Calculations on SnSi5 in Cmce with r²SCAN yield a density ρ of 3.34 g cm⁻³, a signed distance to the hull of all other phases (positive above) of 61 meV per atom, a cohesive energy of 4.37 eV atom⁻¹ and a N(E_F) of 0.10 per eV per atom. As measured, O2 Si1 (phase not stated) has a formation enthalpy of -910 kJ/mol (298 K). Calculations on O2 Si1 in I-42d with PBE0 yield a ΔE_f of -2.9 eV atom⁻¹. With r2SCAN+rVV10, we obtain for CuInGe2P4 in P-3m1 an average volume per atom of 22 Å³/atom. With r²SCAN, we obtain for the (221) Co4 Cr1 Si4 Ti3 surface in Pmc21 a surface energy of 2.3 J/m². With r2SCAN+rVV10, we obtain for Cu2 Mn3 Te4 in I-42m a density ρ of 5.81 g cm⁻³ and a cohesive energy of 3.54 eV atom⁻¹. Calculations on Mo1 Ni4 P1 in P21/m with PET-OMat, harmonic, on a structure that the potential relaxed and DFT didn't yield a lowest zone-center optical phonon frequency (MLIP, imaginary shown as negative) of 55 cm⁻¹, a maximum phonon frequency at Γ from a machine-learned interatomic potential (no NAC) of 399 cm⁻¹, a lowest phonon frequency at cell-doubling wavevectors from a machine-learning potential (negative if imaginary) of 27 cm⁻¹, a most negative phonon frequency (MLIP, 0 if no imaginary modes) of 0 cm⁻¹, a maximum phonon frequency (machine-learning potential) of 413 cm⁻¹ and an average phonon frequency from a machine-learning interatomic potential of 215 cm⁻¹. With r2SCAN+rVV10, we obtain for Nb9VO25 in I-4 an average volume per atom of 14 Å³/atom. With r²SCAN, we obtain for C1 Ta3 in R-3m a ΔE_f of -0.4 eV atom⁻¹. With r2SCAN+U, we obtain for F1 Li1 O4 P1 V1 in P-1 a shear modulus of 55 GPa and a Young's modulus (Y) of 136 GPa. Calculations on B1 I6 Na3 in C2/m with r²SCAN yield a shear modulus of 4 GPa and a Young's modulus (Y) of 11 GPa. With r²SCAN, we obtain for Ba3 Bi4 Rh1 Sc1 in Cm a density ρ of 7.32 g cm⁻³, a signed distance to the hull of all other phases (positive above) of 70 meV per atom, a cohesive energy of 3.68 eV atom⁻¹ and a N(E_F) of 0.32 per eV per atom. With r²SCAN, we obtain for Lu2 O5 Sr2 in Pbam a density ρ of 7.49 g cm⁻³, a signed distance to the hull of all other phases (positive above) of 56 meV per atom and a cohesive energy of 6.37 eV atom⁻¹. Calculations on the (20-3) surface of C5H4 in P21/m with r2SCAN+rVV10 yield a surface energy of 0.2 J/m². With r²SCAN, we obtain for MnAu2Sn3 in P3m1 a largest local moment of 4.27 μ_B, a μ_0M of 0.34 T and an abs(P(E_F)) of 15 %. Calculations on YGa3O6 in C2/c with r²SCAN yield a density ρ of 5.68 g cm⁻³ and a cohesive energy of 5.51 eV atom⁻¹. Calculations on Mg5 Mo2 O8 in I4/mmm with r2SCAN+U yield a magnetic moment per atom of 0.0 μ_B/atom.